Calculated properties

Compound; Space group; System; Functional; Remark; Result; expt.
beta-PbO2; #136; (110) plane strained biaxially by +0.5%; r2SCAN meta-GGA; -; "a-axis lattice constant 4.993 angstrom; unit cell dimension c 3.422 angstrom; ρ 9.314 g cm⁻³; average nearest-neighbor distance 2.171 angstrom; shortest O–neighbor distance in the first coordination shell 2.164 angstrom; longest O bond length in the first coordination shell 2.189 angstrom"; "unstrained PbO2 (P42/mnm): density = 9.3 g/cm³; unstrained PbO2 (rutile, P42/mnm): a = 4.946, c = 3.379 Å"
face-centered tetragonal In; -; -; r2SCAN meta-GGA; -; "a-axis lattice constant 3.294 angstrom; unit cell dimension c 4.844 angstrom; ρ 7.255 g cm⁻³; average nearest-neighbor distance 3.294 angstrom; shortest In nearest-neighbor distance 3.294 angstrom"; a = 3.251, c = 4.947 Å (body-centred tetragonal), density = 7.31 g/cm³ (face-centred tetragonal, 293 K)
InSbSe2; R-3m; -; r2SCAN meta-GGA; -; "a-axis lattice constant 4.200 angstrom; unit cell dimension c 21.40 angstrom; ρ 6.012 g cm⁻³; average nearest-neighbor distance 2.969 angstrom"; -
MgLaY; #63; -; r2SCAN meta-GGA; -; "a-axis lattice constant 5.453 angstrom; b lattice parameter 12.64 angstrom; unit cell dimension c 5.454 angstrom; ρ 4.453 g cm⁻³; average nearest-neighbor distance 3.339 angstrom"; -
Co2PdSn4; #166; -; r2SCAN meta-GGA; -; "a-axis lattice constant 4.081 angstrom; unit cell dimension c 27.36 angstrom; ρ 8.825 g cm⁻³; average nearest-neighbor distance 2.605 angstrom; shortest Pd–neighbor distance in the first coordination shell 2.683 angstrom; longest Pd bond length in the first coordination shell 2.762 angstrom"; -
SrRu2GeP; #107; -; r2SCAN meta-GGA; -; "a-axis lattice constant 4.168 angstrom; unit cell dimension c 10.61 angstrom; ρ 7.085 g cm⁻³; average nearest-neighbor distance 2.534 angstrom"; -
Ga2Sb4N3As3; #25; -; r2SCAN meta-GGA; doubtful: a label or description may not fit the structure that was computed; "a-axis lattice constant 3.632 angstrom; b lattice parameter 4.855 angstrom"; -
BiSbTe2S; #10; -; r²SCAN+D3(BJ); -; "a-axis lattice constant 7.294 angstrom; b lattice parameter 4.200 angstrom; unit cell dimension c 10.36 angstrom; ρ 6.651 g cm⁻³; average nearest-neighbor distance 2.951 angstrom; conventional unit cell angle β 103.6 °"; -
Ag2ZnGeTe4; I-4; -; r2SCAN meta-GGA; -; "a-axis lattice constant 6.355 angstrom; unit cell dimension c 12.10 angstrom; ρ 5.874 g cm⁻³; average nearest-neighbor distance 2.667 angstrom; shortest Zn–neighbor distance in the first coordination shell 2.645 angstrom; longest Zn bond length in the first coordination shell 2.645 angstrom"; -
Ti2Pt2S3Se5; Pm; +2.25% uniaxial strain along [001]; rVV10; -; "a-axis lattice constant 6.283 angstrom; b lattice parameter 3.628 angstrom; unit cell dimension c 11.48 angstrom; ρ 6.198 g cm⁻³; average nearest-neighbor distance 2.500 angstrom; shortest S–neighbor distance in the first coordination shell 2.445 angstrom"; -
Mn2FeGa; F-43m; -; r2SCAN meta-GGA; doubtful; "a-axis lattice constant 5.844 angstrom; average nearest-neighbor distance 2.531 angstrom; shortest Mn–neighbor distance in the first coordination shell 2.531 angstrom; longest Mn bond length in the first coordination shell 2.531 angstrom"; -
CoAl4; #87; -; r2SCAN meta-GGA; -; "a-axis lattice constant 6.048 angstrom; unit cell dimension c 3.769 angstrom; ρ 4.020 g cm⁻³; average nearest-neighbor distance 2.637 angstrom"; -
In4BSb5; #160; -; r2SCAN meta-GGA; -; "a-axis lattice constant 4.472 angstrom; unit cell dimension c 55.24 angstrom; ρ 5.618 g cm⁻³; average nearest-neighbor distance 2.672 angstrom"; -
Ba2Zn2Al; C2/m; -; r2SCAN meta-GGA; -; "a-axis lattice constant 7.877 angstrom; b lattice parameter 10.42 angstrom; unit cell dimension c 4.501 angstrom; ρ 4.733 g cm⁻³; average nearest-neighbor distance 2.956 angstrom; Zn–neighbour distance averaged over the 3 closest atoms 2.613 angstrom"; -
Ga3AlN4; #121; -4.5% [001] uniaxial strain; r2SCAN meta-GGA; -; "a-axis lattice constant 4.546 angstrom; unit cell dimension c 8.534 angstrom; ρ 5.502 g cm⁻³; average nearest-neighbor distance 1.905 angstrom; shortest Al–neighbor distance in the first coordination shell 1.880 angstrom; longest Al bond length in the first coordination shell 1.880 angstrom"; -
InGa2P3; #119; 4 GPa; r2SCAN meta-GGA; -; "a-axis lattice constant 3.891 angstrom; unit cell dimension c 16.65 angstrom; ρ 4.574 g cm⁻³; average nearest-neighbor distance 2.365 angstrom; shortest In–neighbor distance in the first coordination shell 2.487 angstrom; longest In bond length in the first coordination shell 2.487 angstrom"; -